gaseous AsCl2, name: arsenic dichloride / ωB97M-V//ωB97X-D3(BJ) (remark: a ground state's spin is unsure) / As 4p character of the added electron's orbital in the geometry-optimised anion 86 % / Cl 3p character of the added electron's orbital in the geometry-optimised anion 13 % / √⟨r²⟩ of the excess-electron orbital at the anion's equilibrium structure 1.8 Å